First-principles data

At the GGA-PBEsol level, Vac_Ni⁰ in NiIrY₂ (space group Fm3̄m) (cell size N_atoms = 32) shows a D(E) averaged from about 0.4 eV below to about 0.4 eV above E_F of 0.530 states/eV per atom.